When Cl substituting for O in a sheet of NiO2 (1 in 24) is calculated with r²SCAN, the substitutional energy is 1.0 eV. We ran r²SCAN on the stannite-type Cu2HgGeS4(100) surface (film thickness 10.9 Å) and found that its work function φ is 6.2 eV. When a (101) slab of Ti3MoCo2 (≈9-Å-thick layer, film plane {310} in the underlying cubic frame) is calculated with HSE, the calculated band gap is 0.0 eV. When the (010) surface of InAlTe3 (space group P21/c) (16.2 Å film) is calculated with HSE12+SOC (remark: doubtful: the cells may differ in a second way, such as a distortion that only some of them made, so their differences needn't come from the stated change), the calculated direct band gap is 1.640 eV.